DFT results

formula; case; method; remark; initial-state O 1s binding-energy shift (relative to its element's mean in the defect-free film) [eV]; initial-state O 1s binding-energy shift (relative to the same atom without the defect) [eV]
amorphous InGaZnO4; "O atom (bonded to 2 In and 1 Ga; 3.35 Å from the defect) at an O vacancy (charge 0; the missing O was bonded to 3 In and 1 Ga; nearest metals In at 1.9 Å, In at 2.0 Å, In at 2.5 Å, Ga at 2.5 Å and Ga at 2.9 Å)"; r2SCAN; "not checked against measurements; a learned potential made the glass; with the core hole its sign may differ"; -0.26; -0.14